DFT results

crystal  system  method  remark  transition-state energy relative to that on the clean surface, both referenced to the gas phase [eV]
reaction MoCp(CO)2(NO)* → MoCp(CO)2* + NO* on Mo(321) precovered with 1.8 (Cp) per nm²  1.67 nm² cell  optB88-vdW//rev-vdW-DF2  the same calculation in rev-vdW-DF2 missed its lab check on clean surfaces' barriers; the saddle has no imaginary mode on a rigid slab; the clean surface's value is doubtful  1.01
Ir(111) surface step CH3CH2OH(a) → CH2CH2OH(a) + H(a) (1.9 MeCp/nm² preadsorbed)  1.61 nm² cell  rev-vdW-DF2  this method missed its lab check on clean surfaces' barriers; it binds differently on the clean surface; the clean surface's cell may differ in width  0.37
decomposition of adsorbed SiH2Cl2 to adsorbed SiH2Cl and adsorbed Cl on silicon-terminated Mo3Si(110) with 8.9 preadsorbed silicon atoms per square nanometer  1.35 nm² cell  RPBE//rev-vdW-DF2  it binds differently on the clean surface  1.37
elementary step WCl6(ads) + H(ads) → WCl5(ads) + HCl(ads) on tetragonal WSi2(112) (Si termination) precovered with 7.2 H nm⁻²  1.24 nm² cell  optB88-vdW//rev-vdW-DF2  the same calculation in rev-vdW-DF2 missed its lab check on clean surfaces' barriers; the layer rearranges into a higher form than its reference, and a lower one may exist; the clean surface's value is doubtful  1.50
the reaction Rh(acac)3* → Rh(acac)2* + acac* on Rh(111) precovered with 3.2 C2H5 per nm²  1.57 nm² cell, acac: acetylacetonate  rev-vdW-DF2  this method missed its lab check on clean surfaces' barriers; DFT didn't follow the whole path; the clean surface's value is doubtful  1.48
step CH3CH(CH3)OH* → CH3CH(CH3)O* + H* on TMM-precovered Ru(0001) (2.9 TMM/nm²)  1.02 nm² cell, tmm: trimethylenemethane  RPBE//rev-vdW-DF2  it binds differently on the clean surface  1.53
reaction Ru(C6H6)(chd)* → Ru(chd)* + C6H6* on Al-terminated RuAl(100) precovered with 6.2 CH3 per nm²  1.61 nm² cell, chd: 1,3-cyclohexadiene  rev-vdW-DF2  this method missed its lab check on clean surfaces' barriers; the clean surface's value is doubtful  0.08
the reaction MoOCl4* → MoCl4* + O* on Si-terminated tetragonal MoSi2(112) precovered with 7.3 H per nm²  1.24 nm² cell  RPBE//rev-vdW-DF2  the barrier may be too high, as the path starts above the reactants' lowest state; the surface itself rearranges; the layer rearranges into a higher form than its reference, and a lower one may exist; the clean surface's value is doubtful  1.80
reaction CH3C(C)O* → CH3CC* + O* on Si-terminated MnP-type RhSi(011) (axes b < a < c) precovered with 15.2 Si per nm²  1.58 nm² cell  RPBE//rev-vdW-DF2  the barrier may be too high, as the path starts above the reactants' lowest state; the surface itself rearranges; the clean surface was searched harder than the layer  -0.08
reaction Ti(CH3NCH2)(N(CH3)2)* → Ti(N(CH3)2)* + CH3NCH2* on Al-terminated Al3Ti(110) precovered with 8.6 C per nm²  1.4 nm² cell  RPBE//rev-vdW-DF2  the layer has a lower arrangement that the search missed; the barrier may be too high, as the path starts above the reactants' lowest state; the surface itself rearranges; may include a further rebuilding of the surface  -1.07
the reaction Ni(dmap)2* → Ni(CH3N(CH3)CHCH(CH3)O)(dmap)* + H* on Ni/Si-terminated NiSi(111) precovered with 3.9 I per nm²  1.54 nm² cell, dmap: 1-dimethylamino-2-propoxide  RPBE//rev-vdW-DF2  the barrier may be far too high, as the path may not begin at the reactant's lowest pose; the layer rearranges into a higher form than its reference, and a lower one may exist; the clean surface was searched harder than the layer  2.00
the reaction SiH2I2* → SiHI2* + H* on Co/Si-terminated CoSi(100) precovered with 1.9 (EtCp) per nm²  1.56 nm² cell  optB88-vdW//rev-vdW-DF2  the same calculation in rev-vdW-DF2 missed its lab check on clean surfaces' barriers; the clean surface's cell may differ in width; the clean surface's value is doubtful  -0.29
reaction Al(C2H5)3* → Al(C2H5)2* + C2H5* on Al/Ni-terminated NiAl(110) precovered with 2.4 dmap per nm²  1.64 nm² cell, dmap: 1-dimethylamino-2-propoxide  optB88-vdW//rev-vdW-DF2  the same calculation in rev-vdW-DF2 missed its lab check on clean surfaces' barriers; the layer has a lower arrangement that the search missed; the saddle has no imaginary mode on a rigid slab; it binds differently on the clean surface; the clean surface's cell may differ in width  0.90
SiH2I2* → SiHI2* + H* on TaSi2(10-12), Si-terminated, 7.9 CH3O nm⁻² precoverage  1.53 nm² cell  optB88-vdW//rev-vdW-DF2  the same calculation in rev-vdW-DF2 missed its lab check on clean surfaces' barriers; the layer has a lower arrangement that the search missed; the surface itself rearranges; counts from the reactant's rearranged layer; the top may be too high, as its layer is in a higher form than the reactant's; the search may have missed a lower arrangement of the layer; may include a further rebuilding of the surface; it binds differently on the clean surface; the clean surface's value is doubtful  1.94
Si3H8(ads) → SiH3SiHSiH3(ads) + H(ads) on C54 TiSi2(111) (Si termination, CH3CH(CH3)O precoverage 4.4 nm⁻²)  1.36 nm² cell  r²SCAN+rVV10//rev-vdW-DF2  the same calculation in rev-vdW-DF2 missed its lab check on clean surfaces' barriers; the layer has a lower arrangement that the search missed; the surface itself rearranges; counts from the reactant's rearranged layer; the top may be too high, as its layer is in a higher form than the reactant's; the search may have missed a lower arrangement of the layer; it binds differently on the clean surface; the clean surface's value is doubtful  2.26
reaction Al(CH3)3* → Al(CH3)2* + CH3* on Al/Rh-terminated RhAl(110) precovered with 11.9 F per nm²  1.01 nm² cell  r²SCAN+rVV10//rev-vdW-DF2  the same calculation in rev-vdW-DF2 missed its lab check on clean surfaces' barriers; the layer has a lower arrangement that the search missed; the saddle has no imaginary mode on a rigid slab; the surface itself rearranges; counts from the reactant's rearranged layer; may include a further rebuilding of the surface; it binds differently on the clean surface; the clean surface's value is doubtful  -0.54
surface reaction Si2H6* → SiH3SiH2* + H* on CsCl-type RuSi (110), Ru/Si-terminated, carrying 13.4 O per nm² beforehand  0.97 nm² cell  optB88-vdW//rev-vdW-DF2  the same calculation in rev-vdW-DF2 missed its lab check on clean surfaces' barriers; the layer has a lower arrangement that the search missed; the saddle has no imaginary mode on a rigid slab; the surface itself rearranges; may include a further rebuilding of the surface; DFT didn't follow the whole path; it binds differently on the clean surface  1.72
reaction Cu(P(CH3)3)(acac)* → Cu(CH3C(O)CHC(CH2)O)(P(CH3)3)* + H* on Al-terminated θ-CuAl2(001) precovered with 16.4 H per nm²  1.83 nm² cell, acac: acetylacetonate  rev-vdW-DF2  this method missed its lab check on clean surfaces' barriers; the surface itself rearranges; the layer rearranges into a higher form than its reference, and a lower one may exist; may include a further rebuilding of the surface; a lower path, on which other bonds change too, may exist; the clean surface was searched harder than the layer  1.86
the reaction SiH2I2* → SiH2I* + I* on Si-terminated NbSi2(10-12) precovered with 6.5 Br per nm²  1.53 nm² cell  RPBE//rev-vdW-DF2  the surface itself rearranges; the layer rearranges into a higher form than its reference, and a lower one may exist; the barrier may be too low, as DFT didn't follow the whole path; it binds differently on the clean surface  3.13